Simulation summary

CsRb2InBr2Cl2 (No. 10) was studied in r2SCAN+rVV10 (remark: doubtful: the cell and its end members may not have kept one structure), where its energy of mixing from CsRb2InBr4 and CsRb2InCl4 in the P2/m structure equals 15.56 meV/atom.